Simulation summary

Task: estimate the vdW-DF-cx result for the (1 1 0) surface plane of B2 MnNi (Pm-3m) (6.2 Å film).
Answer: net magnetic moment μ 2.13 μB/atom

Task: estimate the PW91 result for the (001) surface of β-MnO2 (P42/mnm) (5.7 Å film) (remark: not the ground state).
Answer: net magnetic moment μ 1.00 μB/atom